Computed values

According to r2SCAN meta-GGA, monoclinic AsCu₃S₃Se (Cm) has an electrons per atom (filled shells, Cu 3d) of 9.7, a band centre from the Fermi level (filled shells, Cu 3d) of -2.40 eV, an electrons per atom (filled shells, As 4s) of 1.6, a band centre from the Fermi level (filled shells, As 4s) of -13.02 eV, an electrons per atom (filled shells, As 4p) of 2.8 and an electrons per atom (filled shells, Se 4p) of 4.6.
At the r2SCAN+U level, ErCrTeO6 (P-31c) shows an electrons per atom (filled shells, Er 5d) of 1.1, a band centre from the valence band top (filled shells, Er 5d) of -3.90 eV, an electrons per atom (filled shells, Cr 3d) of 4.1, a band centre from the valence band top (filled shells, Cr 3d) of -1.97 eV, an electrons per atom (filled shells, Te 5s) of 0.7 and a band centre from the valence band top (filled shells, Te 5s) of -9.99 eV.
According to r2SCAN+rVV10, monoclinic C₁₁H₁₁F₃O₄ (C2) has an electrons per atom (filled shells, F 2p) of 5.2 and a band centre from the valence band top (filled shells, F 2p) of -5.87 eV.
At the r2SCAN meta-GGA level, orthorhombic Cu₈Rh₃Sr₃ (Immm) shows an electrons per atom (filled shells, Rh 4d) of 8.8, a band centre from the Fermi level (filled shells, Rh 4d) of -1.75 eV, an electrons per atom (filled shells, Cu 3d) of 9.8 and a band centre from the Fermi level (filled shells, Cu 3d) of -2.83 eV.
At the r2SCAN+rVV10 level, monoclinic C₇H₉Cl₂GaN (C2/m) shows an electrons per atom (filled shells, Ga 4p) of 1.2, a band centre from the valence band top (filled shells, Ga 4p) of -2.43 eV, an electrons per atom (filled shells, C 2p) of 2.8, a band centre from the valence band top (filled shells, C 2p) of -4.55 eV, an electrons per atom (filled shells, Cl 3p) of 5.5 and a band centre from the valence band top (filled shells, Cl 3p) of -1.67 eV.
At the r2SCAN+U level, triclinic Ca₂Fe₂HO₁₅Si₅ (P1̄) shows an electrons per atom (filled shells, O 2p) of 5.2 and a band centre from the valence band top (filled shells, O 2p) of -4.83 eV.
At the r2SCAN meta-GGA level, monoclinic BiOPSc₃ (P2₁/m) shows an electrons per atom (filled shells, P 3p) of 4.1, a band centre from the Fermi level (filled shells, P 3p) of -3.49 eV, an electrons per atom (filled shells, O 2p) of 4.9 and a band centre from the Fermi level (filled shells, O 2p) of -6.15 eV.
At the r2SCAN+rVV10 level, Sr5Ag2N (Fmmm) shows an electrons per atom (filled shells, Ag 4d) of 9.9, a band centre from the Fermi level (filled shells, Ag 4d) of -5.14 eV, an electrons per atom (filled shells, N 2p) of 4.9 and a band centre from the Fermi level (filled shells, N 2p) of -2.20 eV.